Calculated properties

formula; symmetry; system; measured; method; remark; result
In4BAs2PSb2; Cm, no. 8; biaxially strained by -1.6% in the (001) plane; -; MACE-MPA-0 (machine-learned potential); -; "ΔE vs. the undeformed cell 3.155 meV atom⁻¹; average in-plane stress (σ_xx + σ_yy)/2 (tensile > 0) -1.139 GPa"
ZnAlB4; Immm, no. 71; -; -; SevenNet-l3i5 (machine-learned potential); without LO-TO splitting; highest Γ-point phonon frequency 881 cm-1
Ag2HgGaF6; C2/m, no. 12; -; -; r2SCAN+SOC; -; cell volume per atom 13.5 Å³ per atom
Si3CO8; C2, no. 5; -; -; r2SCAN meta-GGA; -; cell volume per atom 14.0 Å³ per atom
MgCN2; P63/mmc; +1.5% shear strain between [1-100] and [11-20]; -; B1WC; -; calculated minimum direct energy gap 5.256 eV
Ga2GeTe; I-42d, no. 122; -; -; PET-OMat-S (machine-learned potential); -; cell volume per atom 27.8 Å³ per atom
SbFeO3; Pm; -; -; TM; not the ground state; cell volume per atom 13.2 Å³ per atom
SrZnInCdGa; C2; -; -; GGA-PBEsol; -; cell volume per atom 23.1 Å³ per atom
CrCu3; Pm-3m, no. 221; -; -; HSE06 hybrid DFT; not the ground state; formation energy per atom 0.10 eV atom⁻¹
MgCr2SnO6; R3; -; -; AM05; -; maximum atom-resolved spin moment 2.884 μB
CdZn2S3; I-4m2, no. 119; biaxially strained by +3% in the (001) plane; -; Stillinger-Weber (force field); -; "ΔE vs. the undeformed cell 14.54 meV atom⁻¹; average in-plane stress (σ_xx + σ_yy)/2 (tensile > 0) 3.558 GPa"
scandium(III) telluride; C2/c, no. 15; at 6 GPa; -; r2SCAN+rVV10; -; calculated band gap E_g 0.00 eV
ordered Sr0.75Ca0.25Se2; P2, no. 3; -; -; GGA-PBEsol; without LO-TO splitting; highest Γ-point phonon frequency 231 cm-1
RbK2LaBr6; R3, no. 146; -; -; r2SCAN+D3(BJ); -; calculated minimum direct energy gap 4.571 eV
β-molybdenum digermanide; -; +1.6% uniaxial deformation along [001]; unstrained MoGe2 (phase not stated): band gap = 0 eV (metallic, no gap); WC; -; calculated band gap E_g 0.00 eV
TiV2CN2; P3m1; on the lattice of TiW2CN2; -; GGA-PBEsol; -; magnetic moment per atom 0.17 μB per atom
AgMg2GaS4; I-42m, no. 121; -; -; r2SCAN+D4; -; "reciprocal of the direction-averaged inverse hole effective mass 1.960 m₀; max. Γ phonon freq. (computed cell) 363.3 cm-1"
Rh3NiGa2; P-3m1; +2.25% shear strain between [0001] and [11-20]; -; GGA-PBEsol; -; "near-Fermi-level density of states (DOS, window half-width ≈ 0.2 eV) 0.931 states/eV per atom; spin polarization around the Fermi energy -21.65 %; maximum atom-resolved spin moment 0.460 μB; ΔE vs. the undeformed cell 1.370 meV atom⁻¹; τ_shear 1.516 GPa"
α-platinum dioxide; P63mc, no. 186; biaxially strained by -2% in the (0001) plane; -; r2SCAN+D3(BJ); doubtful; c-axis component of the lattice thermal conductivity tensor at 300 K 3.306 W/mK
Ni3In; P63/mmc, no. 194; -1.6% uniaxial deformation along [1-100]; -; HISS; doubtful: the cell isn't fully relaxed; magnetic moment per atom 0.70 μB per atom
strontium nitride bromide; R-3m, no. 166; -; -; PET-OMAD-S (machine-learned potential); -; "Hill shear modulus 29.02 GPa; aggregate Young's modulus Y (VRH) 72.46 GPa; ν_H 0.248; longitudinal acoustic velocity (polycrystalline average) 4.292 km s⁻¹; S-wave velocity of the polycrystalline material 2.483 km s⁻¹; θ_D from elastic constants 285.5 K"
RbLi2BiBr3Cl3; P1; +1% biaxial strain in the (100) plane, other dimensions held; -; GGA-PBEsol; -; calculated minimum direct energy gap 3.585 eV
InAl2P2Bi; Cm, no. 8; -; -; GGA-PBEsol; without LO-TO splitting; highest Γ-point phonon frequency 430 cm-1
ordered Mg0.4Cd0.6S; Imm2, no. 44; biaxially strained by +1% in the (100) plane; -; r2SCAN+D3(BJ)-ATM; -; cell volume per atom 24.2 Å³ per atom
Mg4S2SeTe; R3m, no. 160; -; -; PET-MAD-S 1.6 (machine-learned potential); -; cell volume per atom 26.1 Å³ per atom
Ru5Ge; P-3m1; on the lattice of Fe5Ge; -; WC; -; near-Fermi-level density of states (DOS, window half-width ≈ 0.2 eV) 0.965 states/eV per atom
Nb3C; Immm; -; -; GGA-PBEsol; -; formation energy per atom -0.25 eV atom⁻¹
magnesium selenate; Pmn21, no. 31; -; -; PET-OMat-S (machine-learned potential); -; bulk modulus B 63 GPa
Mg6In2N; Fm-3m, no. 225; -; -; r2SCAN meta-GGA; -; cell volume per atom 19.2 Å³ per atom
Ca4CdAs; P4/mmm, no. 123; -; -; optB88-vdW; -; near-Fermi-level density of states (DOS, window half-width ≈ 0.2 eV) 0.477 states/eV per atom
CsNaMoCl6; P312, no. 149; biaxially strained by +1.2% in the (0001) plane; -; MACE-MPA-0 (machine-learned potential); -; cell volume per atom 35.9 Å³ per atom
CdHgZn2Te3Se; Cm, no. 8; -; -; GGA-PBEsol; -; bulk modulus B 48 GPa